First-principles data

Formula; System; Theory; Remark; ΔE_ads, reactive, from the gas phase (exothermic < 0) [eV]
trisilylamine adsorbed on bare β-Ga2O3(010); coverage 0.73 per nm², reacted: split into Si3NH8 (on Ga and O) and H (on Ga), 1 Si-H bond opened; ωB97M-V//r²SCAN+rVV10; "not checked against measurements; the surface is metastable, as it has a lower form; other products may be lower"; -3.76
Ti(OiPr)4 adsorbed on bare anatase TiO2(101); coverage 0.52 per nm², reacted: split into TiC9H21O3 (on O and Ti) and C3H7O (on Ti), 1 Ti-O bond opened; r²SCAN+rVV10; "not checked against measurements; other products may be lower"; -3.11
adsorbed SiH3(NiPr2) on bare Mo(110); coverage 0.89 per nm², reacted: split into SiC6H16N (on Mo) and H (on Mo), 1 Si-H bond opened; vdW-DF2; "the same calculation in r2SCAN+rVV10 missed its lab check; other products may be lower"; -2.09
HfCl4 on TiN(111) capped by 1 ML O in the N lattice sites of the next layer; coverage 1.08 per nm², reacted: split into HfCl3 (on O) and Cl (on Ti), 1 Hf-Cl bond opened; rev-vdW-DF2; "not checked against measurements; an idealized termination; other products may be lower"; -1.37
AlMe2(OiPr) adsorbed on Si0.5Ge0.5(100)-(2×1), with one H on each dimer atom; coverage 0.82 per nm², reacted: its O on 1 Si, its Al on 1 Ge, inserted into a surface bond, and in the surface 1 Ge-Si bond opened; HSE06-D3//r²SCAN+rVV10; "not checked against measurements; one random arrangement of the alloy; counts from the monomer, though the vapour can be largely dimers; other products may be lower"; -1.32
HBr on aminated monoclinic HfO2(001) bearing 3.8 nm⁻² bridging NH2 and 3.8 nm⁻² bridging OH; coverage 0.95 per nm², reacted: split into Br (on Hf) and H (on O), 1 Br-H bond opened; r²SCAN+rVV10; "not checked against measurements; the surface is metastable, as it has a lower form; other products may be lower"; -1.54
InMe3 adsorbed on bare Ge(100), with buckled dimers (p(2×2)); coverage 0.78 per nm², reacted: split into InC2H6 (on Ge) and CH3 (on Ge), 1 In-C bond opened; r²SCAN+rVV10; this method missed its lab check; -2.47
Ta(NtBu)(NEt2)3 adsorbed on Si(100)-(2×1), with one OH and one H on each dimer, and every OH on the same side of the row; coverage 0.42 per nm², reacted: TaC16H40N4 (with H from the surface, on O); r²SCAN+rVV10; "not checked against measurements; other products may be lower"; -2.02
atomic Cl adsorbed on amorphous SiO2 with 2.1 OSiMe3 and 2.1 OH per nm²; coverage 0.69 per nm², reacted: on 1 Si, CH3 came loose from the slab, and in the surface 1 Si-C bond opened; RPBE-D3//r²SCAN+rVV10; "not checked against measurements; one small patch, and a learned potential made the glass; the surface is metastable, as it has a lower form; other products may be lower"; -1.17
AlMe3 adsorbed on fluorinated α-Al2O3(0001), with 5.1 terminal F and 5.1 bridging F per nm²; coverage 0.73 per nm², reacted: split into AlC2H6 (on F) and CH3 (on Al), 1 Al-C bond opened; HSE06-D3//r²SCAN+rVV10; "not checked against measurements; counts from the monomer, though the vapour can be largely dimers; other products may be lower"; -2.39
SiH(NMe2)3 adsorbed on Ir(111), with a quarter layer of O in fcc hollows (2×2); coverage 0.98 per nm², reacted: its Si on 1 O, 1 of its N on 1 Ir, rearranged, and in the adsorbate 1 Si-H bond opened and 1 N-H bond formed, and in the surface 3 Ir-O bonds opened and 1 Ir-O bond formed; rev-vdW-DF2; "not checked against measurements; other products may be lower"; -3.29
SiCl4 adsorbed on GaN(10-10), with one F on each top Ga and one H on each top N; coverage 1.01 per nm², reacted: split into SiFCl3 (with F from the surface, unbound) and Cl (on Ga), 1 Si-Cl bond opened; HSE06-D3//r²SCAN+rVV10; "not checked against measurements; other products may be lower"; -1.50
NH2 on the Ru(0001) surface covered by one monolayer of H occupying fcc threefold hollows; coverage 0.99 per nm², reacted: NH3 (with H from the surface, on Ru); r²SCAN+rVV10; "not checked against measurements; other products may be lower"; -2.66
HF adsorbed on the hydroxylated (10-10) surface of wurtzite ZnO carrying 3.0 terminal OH, 3.0 bridging OH and 3.0 H2O per nm²; coverage 0.75 per nm², reacted: split into F (unbound) and H (on O), 1 F-H bond opened; ωB97M-V//r²SCAN+rVV10; "not checked against measurements; other products may be lower"; -0.82
HF adsorbed on bare θ-TaN(0001), ending in Ta; coverage 1.12 per nm², reacted: split into F (on Ta) and H (on Ta), 1 F-H bond opened; rev-vdW-DF2; "the same calculation in r2SCAN+rVV10 missed its lab check; the surface is metastable, as it has a lower form"; -3.42
β-phase Si3N4(0001) with 6.0 OH and 6.0 NH per square nanometre and F2 adsorbed on it; coverage 0.67 per nm², reacted: split into HF (with H from the surface, unbound) and F (on N), 1 F-F bond opened; RPBE-D3//r²SCAN+rVV10; "not checked against measurements; the surface is metastable, as it has a lower form; other products may be lower"; -2.12